First-principles data

SiClN(CH3)2* → N(CH3)2* + SiCl* on the Si-terminated C49-TiSi2(021) surface (a < c < b) by r²SCAN+rVV10//rev-vdW-DF2 (remark: the same calculation in rev-vdW-DF2 missed its lab check) → activation energy from the adsorbed reactant 0.33 eV
the reaction Ni(CH2CHCH)(Cp)* → Ni(Cp)* + CH2CHCH* on Ni/Si-terminated NiSi(111) by optB88-vdW//rev-vdW-DF2 (remark: the same calculation in rev-vdW-DF2 missed its lab check) → activation energy from the adsorbed reactant 0.44 eV